{"formula": "cleavage of hydrogen from surface-bound Ni(C2H5)Cl, with Ni(C2H4)Cl and H both staying adsorbed, on NiAl(100) terminated by aluminum", "xc": "r2SCAN+rVV10//rev-vdW-DF2", "remark": "the same calculation in rev-vdW-DF2 missed its lab check; the barrier may be too low, as DFT didn't follow the whole path", "activation barrier from the adsorbed reactant [eV]": 0.23}
{"formula": "elementary step Al(CH3)3* → Al(CH3)2* + CH3* on CoAl(110) (Al/Co termination) precovered with 6.6 CH3 per nm²", "case": "0.91 nm² cell", "xc": "optB88-vdW//rev-vdW-DF2", "remark": "the same calculation in rev-vdW-DF2 missed its lab check on clean surfaces' barriers; the layer rearranges into a higher form than its reference, and a lower one may exist; only an estimate, as no saddle converged; DFT didn't follow the whole path", "activation barrier from the adsorbed reactant [eV]": 1.94, "energy of the transition state relative to the gas-phase reactant [eV]": 1.27}
{"formula": "reaction Rh(C2H4)2(acac)* → Rh(C2H4)(acac)* + C2H4* on Rh(111) precovered with 11.4 Al per nm²", "case": "1.57 nm² cell, acac: acetylacetonate", "xc": "r2SCAN+rVV10//rev-vdW-DF2", "remark": "the same calculation in rev-vdW-DF2 missed its lab check on clean surfaces' barriers; the surface itself rearranges; it may split as it lands; the layer has a lower arrangement that the search missed; the barrier may be far too high, as the path may not begin at the reactant's lowest pose; the energy of spin polarization is rev-vdW-DF2's; the search may have missed a lower arrangement of the layer; the slab's lower magnetic state isn't used", "activation barrier from the adsorbed reactant [eV]": 1.21}
{"formula": "loss of one H atom from adsorbed BH3 to the Ru(0001) surface, leaving BH2* and H*, at a boron precoverage of 23.6 atoms per nm²", "case": "1.02 nm² cell", "xc": "optB88-vdW//rev-vdW-DF2", "remark": "the same calculation in rev-vdW-DF2 missed its lab check on clean surfaces' barriers; the surface itself rearranges; the layer rearranges into a lower form than its reference; the layer has a lower arrangement that the search missed; the saddle has no imaginary mode on a rigid slab; counts from the reactant's rearranged layer; the top may be too high, as its layer is in a higher form than the reactant's; the search may have missed a lower arrangement of the layer", "activation barrier from the adsorbed reactant [eV]": 0.28}
{"formula": "N2H4(ads) → 2 NH2(ads) on Mo(321) with 7.2 preadsorbed Cl atoms per nm²", "case": "1.11 nm² cell", "xc": "RPBE//rev-vdW-DF2", "activation barrier from the adsorbed reactant [eV]": 0.70, "reverse activation barrier from the separately adsorbed products [eV]": 3.27, "energy of the transition state less that on the clean surface, both relative to the gas [eV]": 0.93}
{"formula": "the reaction Si2H6* → SiH3SiH2* + H* on Ir(111) precovered with 2.5 Me-amd per nm²", "case": "1.61 nm² cell, Me-amd: N,N'-dimethylacetamidinate", "xc": "rev-vdW-DF2", "remark": "this method missed its lab check on clean surfaces' barriers; it may split as it lands; the saddle is mainly another motion than the bond's breaking; further bonds break past the saddle", "activation barrier from the adsorbed reactant [eV]": 0.28}
{"formula": "Co(CH2CHCH2)(CO)3_ad → Co(CO)3_ad + CH2CHCH2_ad on I-precovered CoSi2(111) (Si-term., 6.1 I_ad/nm²)", "case": "1.49 nm² cell", "xc": "rev-vdW-DF2", "remark": "this method missed its lab check on clean surfaces' barriers; the barrier may be far too high, as the path may not begin at the reactant's lowest pose; the layer rearranges into a higher form than its reference, and a lower one may exist; the search may have missed a lower arrangement of the layer; a lower path may have been missed", "activation barrier from the adsorbed reactant [eV]": 1.76, "energy of the transition state relative to the gas-phase reactant [eV]": 1.32}
{"formula": "reaction SiH3CH3* → CH3* + SiH3* on Si-terminated PtSi(011) (axes b < a < c) precovered with 5.1 F per nm²", "case": "1.58 nm² cell", "xc": "RPBE//rev-vdW-DF2", "remark": "it may split as it lands; the reactant is unbound in this method, so this means little", "activation barrier from the adsorbed reactant [eV]": 2.46}
{"formula": "bond scission step Co(CH2CHCH2)(CO)3* → Co(CH2CHCH)(CO)3* + H* on the Co/Si-terminated (100) facet of CoSi decorated with Co adatoms at 20.5 nm⁻²", "case": "1.56 nm² cell", "xc": "r2SCAN+rVV10//rev-vdW-DF2", "remark": "the same calculation in rev-vdW-DF2 missed its lab check on clean surfaces' barriers; the energy of spin polarization is rev-vdW-DF2's; an adsorbed state may be short-lived; it may split as it lands; DFT didn't follow the whole path; the slab's lower magnetic state isn't used", "activation barrier from the adsorbed reactant [eV]": 0.86}
{"formula": "CH2CN(ads) → CHCN(ads) + H(ads) on Al/Cu-terminated η2-CuAl(001) in the b < c < a axis setting", "xc": "optB88-vdW//rev-vdW-DF2", "remark": "the same calculation in rev-vdW-DF2 missed its lab check", "activation barrier from the adsorbed reactant [eV]": 1.15}
{"formula": "AlClI* → AlCl* + I* on θ-CuAl2(101) (Al/Cu-terminated)", "xc": "RPBE//rev-vdW-DF2", "activation barrier from the adsorbed reactant [eV]": 0.32}
{"formula": "CH3CNCH2_ad → CH3CN_ad + CH2_ad on NiSi(010) (Ni/Si-term., b < a < c)", "xc": "rev-vdW-DF2", "remark": "this method missed its lab check", "activation barrier from the adsorbed reactant [eV]": 1.15}
{"formula": "reaction NiCp(NO)* → Ni(cyclo[CCHCHCHCH])(NO)* + H* on Si-terminated NiSi2(111) precovered with 2.6 N(CH3)2 per nm²", "case": "1.15 nm² cell", "xc": "r2SCAN+rVV10//rev-vdW-DF2", "remark": "the same calculation in rev-vdW-DF2 missed its lab check on clean surfaces' barriers; the barrier may be too low, as DFT didn't follow the whole path", "activation barrier from the adsorbed reactant [eV]": 1.44, "energy of the transition state relative to the gas-phase reactant [eV]": -0.06}
{"formula": "the reaction Ru(C6H6)(chd)* → Ru(cyclo[CCHCHCHCHCH])(chd)* + H* on Al-terminated RuAl(100) precovered with 22.3 Ru per nm²", "case": "1.61 nm² cell, chd: 1,3-cyclohexadiene", "xc": "rev-vdW-DF2", "remark": "this method missed its lab check on clean surfaces' barriers; the surface itself rearranges; an adsorbate's ring lies on the surface, and has nearly left its metal; it may split as it lands; the barrier may be far too high, as the path may not begin at the reactant's lowest pose; the program warned about an electronic state; the search may have missed a lower arrangement of the layer; a lower path, on which other bonds change too, may exist; the barrier may be too low, as DFT didn't follow the whole path", "activation barrier from the adsorbed reactant [eV]": 1.53}
{"formula": "SiI3N(CH3)2* dissociation into N(CH3)2* + SiI3* on the silicon-terminated (210) surface of HfSi (b < c < a setting)", "xc": "optB88-vdW//rev-vdW-DF2", "remark": "the same calculation in rev-vdW-DF2 missed its lab check; an adsorbate has partly split; it probably has a faster way to split; only an estimate, as no saddle converged", "activation barrier from the adsorbed reactant [eV]": 0.16}
{"formula": "reaction HfH(NH2)(Cp)* → HfH(Cp)* + NH2* on Hf/N-terminated HfN(100)", "xc": "rev-vdW-DF2", "remark": "this method missed its lab check", "activation barrier from the adsorbed reactant [eV]": 1.29}
{"formula": "Si3H8* dissociation into SiH3SiHSiH3* and H* on Si-terminated NbSi2(10-12) with 5.2 preadsorbed I atoms per nm²", "case": "1.53 nm² cell", "xc": "rev-vdW-DF2", "remark": "this method missed its lab check on clean surfaces' barriers; an adsorbed state may be short-lived; the layer rearranges into a higher form than its reference, and a lower one may exist", "activation barrier from the adsorbed reactant [eV]": 0.39}
{"formula": "reaction SiH3CH3* → CH3* + SiH3* on Ni-terminated δ-Ni2Si(100) (axes b < a < c) precovered with 5.7 Cl per nm²", "case": "1.05 nm² cell", "xc": "r2SCAN+rVV10//rev-vdW-DF2", "remark": "the same calculation in rev-vdW-DF2 missed its lab check on clean surfaces' barriers; the layer rearranges into a higher form than its reference, and a lower one may exist; the barrier may be too low, as DFT didn't follow the whole path", "activation barrier from the adsorbed reactant [eV]": 1.44, "reverse activation barrier from the separately adsorbed products [eV]": 1.39, "energy of the transition state relative to the gas-phase reactant [eV]": -0.35}
{"formula": "SiH3CH3* dissociation into SiH2CH3* and H* on Si-terminated TaSi2(10-12) with 17.7 preadsorbed Ta atoms per nm²", "case": "1.53 nm² cell", "xc": "r2SCAN+rVV10//rev-vdW-DF2", "remark": "the same calculation in rev-vdW-DF2 missed its lab check on clean surfaces' barriers; it may split as it lands; the layer has a lower arrangement that the search missed; further bonds break past the saddle", "activation barrier from the adsorbed reactant [eV]": 0.33}
{"formula": "reaction SiH2Cl2* → SiHCl2* + H* on Si-terminated MnP-type RhSi(011) (axes b < a < c) precovered with 4.4 CH2CHCH2 per nm²", "case": "1.58 nm² cell", "xc": "RPBE//rev-vdW-DF2", "remark": "the layer rearranges into a higher form than its reference, and a lower one may exist; DFT didn't follow the whole path; the reactant is unbound in this method, so this means little", "activation barrier from the adsorbed reactant [eV]": 2.33}
{"formula": "step AlCl3* → AlCl2* + Cl* on Cl-precovered RhAl(110) (Al/Rh termination, 5.9 Cl nm⁻²)", "case": "1.01 nm² cell", "xc": "optB88-vdW//rev-vdW-DF2", "remark": "the same calculation in rev-vdW-DF2 missed its lab check on clean surfaces' barriers; an adsorbed state may be short-lived; the saddle has no imaginary mode on a rigid slab; the layer rearranges into a higher form than its reference, and a lower one may exist", "activation barrier from the adsorbed reactant [eV]": 0.50}
{"formula": "reaction TiCp2(NH)* → TiCp(NH)* + (Cp)* on N/Ti-terminated TiN(100)", "xc": "optB88-vdW//rev-vdW-DF2", "remark": "the same calculation in rev-vdW-DF2 missed its lab check", "activation barrier from the adsorbed reactant [eV]": 0.27}